WC run on tetragonal TaZn2Ga4 intermetallic [#139], Pb on the Ga site, on 1 of 16 sublattice sites finished: DOS near EF (about ±0.4 eV) = 0.380 states/eV per atom
DFT (r2SCAN) run on tetragonal Ru3CoNi2Al6 intermetallic [#139], neutral Al vacancy (14-fold site), 24-atom supercell finished: DOS near EF (about ±0.4 eV) = 0.415 states/eV per atom
DFT (LDA) run on tetragonal Y4Ru3Rh intermetallic [#123] finished: DOS near EF (about ±0.4 eV) = 0.783 states/eV per atom
r2SCAN+D3(BJ) run on Ta3WO6 [R3] (remark: doubtful: the cells may differ in a second way, such as a distortion that only some of them made, so their differences needn't come from the stated change) finished: DOS near EF (about ±0.4 eV) = 0.513 states/eV per atom
DFT (r2SCAN) run on tetragonal La4Pt intermetallic [#87] finished: DOS near EF (about ±0.4 eV) = 1.249 states/eV per atom
SCAN run on orthorhombic MgZr3 intermetallic [#59] finished: DOS near EF (about ±0.4 eV) = 1.039 states/eV per atom
DFT-PBEsol run on tetragonal V2Pt9Zn intermetallic [#123], neutral Pt vacancy (site 3 of 4), 48-atom supercell finished: DOS near EF (about ±0.4 eV) = 0.842 states/eV per atom, spin polarisation near the Fermi level = 38.10 %, net spin magnetisation per cell = 4.656 Bohr magnetons, maximum site-projected spin moment = 0.855 Bohr magnetons
DFT-PBEsol run on trigonal MnNiSe2 (manganese nickel selenide) [#164], neutral Se-on-Ni antisite, 36-atom supercell finished: DOS near EF (about ±0.4 eV) = 0.624 states/eV per atom, spin polarisation near the Fermi level = 2.90 %, net spin magnetisation per cell = 28.19 Bohr magnetons, maximum site-projected spin moment = 3.614 Bohr magnetons
DFT (r2SCAN) run on orthorhombic Ru2CoAl3 intermetallic [#69], Pt on the Al site (next to 2 Co and 6 Ru), on 1 of 12 sublattice sites finished: DOS near EF (about ±0.4 eV) = 0.527 states/eV per atom
DFT (r2SCAN) run on monoclinic Ta2V2CrRh intermetallic [#6] finished: DOS near EF (about ±0.4 eV) = 0.707 states/eV per atom, excess enthalpy over a mechanical mixture of Cmmm V4CrRh and Cmmm Ta4CrRh = 30.24 meV per atom
DFT-PBEsol run on Ta4Nb2VC7 [R3m] finished: DOS near EF (about ±0.4 eV) = 0.368 states/eV per atom, GH = 222.2 GPa, E_Hill = 544.9 GPa, elastic constant C11 = 614.2 GPa, elastic constant C12 = 169.6 GPa, elastic constant C13 = 213.3 GPa
optB86b-vdW run on trigonal Zr6RuBi2 intermetallic [#157] finished: DOS near EF (about ±0.4 eV) = 0.948 states/eV per atom